DFT results

We ran DFT-LDA on Mn4Zn3GaSi4 (space group No. 38) and found that its density of states within about 0.4 eV of the Fermi level is 0.462 states/eV per atom, its spin polarisation near the Fermi level is -20.39 % and its largest spin moment on one atom is 2.218 μB.
When WInO4 (space group No. 14) (-3.6% uniaxial strain along [100], other dimensions held) is calculated with r²SCAN, the density of states within about 0.4 eV of the Fermi level is 0.385 states/eV per atom, the energy relative to the unstrained cell is 13.45 meV/atom and the uniaxial stress, positive in tension is -10.20 GPa.
We ran GGA-PBEsol on β-molybdenum digermanide (space group No. 139) and found that its density of states within about 0.4 eV of the Fermi level is 0.256 states/eV per atom and its highest zone-centre vibration of the computed cell is 264.2 cm⁻¹.
We ran rSCAN on InAl6Sb3As4 (space group No. 12) and found that its density of states within about 0.4 eV of the Fermi level is 0.337 states/eV per atom.